{"compound": "Ge-doped Rh Σ5 (310)[001] symmetric tilt grain boundary (fcc)", "system": "replacing Rh at the most compressed boundary site, coverage of one solute atom per 0.91 nm²", "method": "DFT-r2SCAN", "remark": "this method missed its lab check", "solute binding energy relative to a substitutional site in bulk Rh, negative if bound [eV]": -0.05}